Simulation summary

harmonic transition-state theory on rev-vdW-DF2 gives the reaction Mo(PhEt)* + O* → Mo* + cyclo[C(CH2CH3)CHCH(O)CHCHCH]* on Mo(111) (PhEt: ethylbenzene) (remark: this method missed its lab check on barriers; the saddle is only one stage's, and another may be higher; DFT didn't follow the whole path; an earlier saddle may be higher) a log10(k_f/s⁻¹) at 200 °C, per site at unit coverages of -12.2, a log10(k_f/s⁻¹) at 300 °C, per site at unit coverages of -7.8, a log10(k_f/s⁻¹) at 400 °C, per site at unit coverages of -4.8 and a log10 k_b (s⁻¹ per site, unit coverages) at 300 °C of 7.2.
DFT-HSE06 gives interstitial Cl in zinc-blende InP (F-43m) (remark: a lower state may be missing; this method missed its lab check) a trap level E_t − E_v (+/-) of 1.06 eV and a trap depth E_c − E_t (+/-) of 0.36 eV.
LAK on r2SCAN geometries gives a Zn atom (bonded to 4 O; 3.38 Å from the defect) at an O vacancy holding two H (charge +2; as one H on metal and a hydroxyl; the missing O was bonded to 2 In and 1 Zn; nearest metals In at 2.1 Å, In at 2.1 Å, Zn at 2.6 Å, Zn at 3.6 Å and Zn at 3.6 Å) in a-InGaZnO4 (low density, 5.53 g/cc) (remark: such values missed their lab check; a learned potential made the glass) a ⁶⁷Zn quadrupolar coupling constant C_Q of -20.8 MHz.
harmonic transition-state theory on RPBE//rev-vdW-DF2 gives the reaction Zn(C2H5)* → Zn* + C2H5* on Cu(111) a log₁₀ of the forward rate constant k_f (s⁻¹) at 200 °C of -1.8, a log₁₀ of the forward rate constant k_f (s⁻¹) at 300 °C of 0.6, a log₁₀ of the forward rate constant k_f (s⁻¹) at 400 °C of 2.3 and a log10 k_b (s⁻¹ per site, unit coverages) at 300 °C of 9.8.
r2SCAN+rVV10 predicts that a tetragonal BaTiO3(001) film (space group P4mm) between two short-circuited SrO-terminated SrRuO3(001) electrodes (17 cation planes thick, ending in TiO2, cubic perovskite SrRuO3 strained to fit the film, abrupt single-domain model, with Hf in place of all the outermost cations at its top interface, polarized toward the top interface, planes counted from the interface that the polarization points away from) (remark: not checked against measurements) has a PDOS of cation plane 1 at the Fermi level of 0.042 per eV per cation, a PDOS of cation plane 2 at the Fermi level of 0.0016 per eV per cation, a PDOS of cation plane 3 at the Fermi level of 0.0015 per eV per cation, a PDOS of cation plane 4 at the Fermi level of 3.6e-05 per eV per cation, a PDOS of cation plane 5 at the Fermi level of 7.5e-05 per eV per cation and a PDOS of cation plane 6 at the Fermi level of 1.4e-06 per eV per cation.
optB88-vdW//rev-vdW-DF2 gives the WO(OH)/W(110) adsorption system (remark: the same calculation in rev-vdW-DF2 missed its lab check) an energy of formation from W(s), H2O(g) and H2(g) of -2.32 eV.
RPBE on rescaled r2SCAN geometries predicts that H trapped at a vacancy in Ir (Fm-3m) (H next to 3 Ir, including the vacancy's formation, H taken from H2 gas) (remark: not checked against measurements) has a solution energy without ZPE correction of 1.69 eV and a zero-point-corrected dissolution energy (zero-point term from r²SCAN) of 1.74 eV.
transition-state theory on ωB97M-V//r2SCAN+rVV10 with a CCSD(T) cluster correction gives the reaction CH3(g) + H* → CH4(g) (abstraction by a radical) at a surface Si atom on H-covered 4H-SiC(0001) (0.98 nm² cell) (remark: r2SCAN+rVV10 missed its lab check on barriers) a log10 r (r in s⁻¹ per free site), from the gas phase at 1 Torr and 1100 °C of 3.6, a log10 r (r in s⁻¹ per free site), from the gas phase at 1 Torr and 1350 °C of 3.8 and a log10 r (r in s⁻¹ per free site), from the gas phase at 1 Torr and 1600 °C of 4.0.
r2SCAN-D4//ωB97X-D3(BJ) gives the gas-phase dissociative ionization e⁻ + AlCl(NHMe) → AlCl + NHMe⁺ (rearranged) + 2 e⁻ (remark: not checked against measurements) a thermodynamic threshold (T = 0 K) of 8.50 eV.
harmonic transition-state theory on optB88-vdW//rev-vdW-DF2 predicts that CH3CH(C)NCHCNCCH2* + O* → CH3CH(C)NCHCNCCH* + OH* on Ni(111) (remark: the same calculation in rev-vdW-DF2 missed its lab check on barriers) has a log10(k_f/s⁻¹) at 200 °C, per site at unit coverages of 3.9, a log10(k_f/s⁻¹) at 300 °C, per site at unit coverages of 5.6, a log10(k_f/s⁻¹) at 400 °C, per site at unit coverages of 6.8 and a log10 k_b (s⁻¹ per site, unit coverages) at 300 °C of 5.7.
transition-state theory on optB88-vdW//r2SCAN+rVV10 predicts that RuO4 adsorbed on a full inhibitor layer of butanoic acid (bound by nPrCOOH + NH2* → C4H7O2* + NH3; 4.3 per nm²) on amorphous Si3N4 with 4.3 NH2 and 4.3 NH per nm² (1.16 nm² cell) (remark: not checked against measurements; one patch of a glass that a learned potential made; the slab has a lower form; with estimated vibrations) has an Arrhenius E_des for intact molecular desorption at 250 °C of 0.54 eV, a log10 k_des (k_des in s⁻¹) for desorption of the intact molecule at 150 °C of 9.0, a log10 k_des (k_des in s⁻¹) for desorption of the intact molecule at 250 °C of 10.2 and a log10 k_des (k_des in s⁻¹) for desorption of the intact molecule at 350 °C of 11.1.
harmonic transition-state theory on rev-vdW-DF2 gives SiH3SiH2SiH2* dissociation into SiH2SiH2* + SiH3* on the silicon-terminated (210) surface of TiSi (b < c < a setting) (remark: this method missed its lab check on barriers; an adsorbate has partly split) a log₁₀ of the forward rate constant k_f (s⁻¹) at 200 °C of 7.0, a log₁₀ of the forward rate constant k_f (s⁻¹) at 300 °C of 8.0 and a log₁₀ of the forward rate constant k_f (s⁻¹) at 400 °C of 8.8.